CH3C(CH2)O(a) → CH3C(CH)O(a) + H(a) on the W(110) facet; harmonic transition-state theory on optB88-vdW//rev-vdW-DF2 (remark: the same calculation in rev-vdW-DF2 missed its lab check on barriers); 200 °C forward rate constant, log10(k/s⁻¹): 9.4; 300 °C forward rate constant, log10(k/s⁻¹): 10.1; 400 °C forward rate constant, log10(k/s⁻¹): 10.6; common logarithm of the rate constant of the back reaction in s⁻¹ per site, at 300 °C and unit coverages: 4.7